formula & symmetry & system & method & DC dielectric constant specified in the AMSET settings & ħω_po [meV] \\
\hline
Cu2Sr5O8 & I4/mmm & - & phonons at Γ and the response to a field (r2SCAN+U) & 13.9 & 44 \\
brownmillerite In2Ba2O5 & - & - & phonons at Γ and the response to a field (r2SCAN) & 14.3 & 50 \\
ordered CdGe0.5Si0.5P2 & I-4 & - & phonons at Γ and the response to a field (r2SCAN) & 12.7 & 38 \\
Ag2ZnSnS4 & I-42m & - & phonons at Γ and the response to a field (r2SCAN+rVV10) & 9.6 & 35 \\
MgIn2O4 & Imma & - & phonons at Γ and the response to a field (r2SCAN) & 10.1 & 66 \\
Ba2BiInS5 & Cmc21 & - & phonons at Γ and the response to a field (r2SCAN+rVV10) & 23.5 & 26 \\
Mg3SeS2 & Cc & - & phonons at Γ and the response to a field (r2SCAN) & 6.4 & 49 \\
zincblende CdS & F-43m & - & phonons at Γ and the response to a field (r2SCAN) & 9.1 & 36 \\
InRbTe2 & I4/mcm & - & phonons at Γ and the response to a field (r2SCAN+rVV10) & 9.5 & 17 \\
CdI2-type SiS2 & - & temperature: 600, carriers: holes, doping: 19 & phonons at Γ and the response to a field (r2SCAN+rVV10) & 10.7 & 62 \\
Rb2TeS & Pnma & - & phonons at Γ and the response to a field (r2SCAN) & 9.0 & 17 \\
CuGaGeTe4 & I-4 & - & phonons at Γ and the response to a field (r2SCAN) & 14.9 & 20 \\
ZnAg2GeS4 & Pc & temperature: 600, bands: hse06, carriers: electrons, doping: 19 & phonons at Γ and the response to a field (r2SCAN) & 9.0 & 32 \\
ordered Bi2Te1.5S1.5 & R3m & - & phonons at Γ and the response to a field (r2SCAN+D4) & 67.5 & 23 \\
defect chalcopyrite In2ZnTe4 & - & temperature: 600, bands: hse06, carriers: holes, doping: 19 & phonons at Γ and the response to a field (r2SCAN) & 11.6 & 20 \\
Bi2SrTe4 & R-3m & - & phonons at Γ and the response to a field (r2SCAN+rVV10) & 36.0 & 15 \\